DFT results

Within HSE06 hybrid DFT, delafossite copper(I) gallium oxide (R-3m, #166) is found to have a lattice thermal conductivity in its best direction at 300 K by the Boltzmann equation in HSE06 of 44.75 W/(m K).
Within r²SCANh, K2SrTi10O22 (Cm, #8) (remark: without LO-TO splitting) is found to have a top optical phonon of 985 cm-1.
Within r2SCAN meta-GGA, the (1 1 0) surface of CdSnGeAsP (P1, #1) is found to have a surface energy of 0.7 J/m2.
Cs2AgCd (R3m, #160) was studied in linear response in r²SCAN, where its electron-phonon coupling λ equals 0.30.
Tl2Cu3GaSe4 (C222) was studied in HSE06 with spin-orbit coupling, where its calculated band gap equals 0.8 eV.
The (1 1 2) surface of Zr5AlSn2 (I4/mcm, #140) was studied in DFT (PBEsol), where its surface energy equals 1.8 J/m2.
Ti5VCo4 (P4/mmm, #123) was studied in r2SCAN meta-GGA, where its energy of formation equals -0.3 eV/atom.
The (2 1 0) surface of Sn5O6 (P21/c, #14) was studied in r²SCAN+rVV10, where its surface energy equals 0.6 J/m2.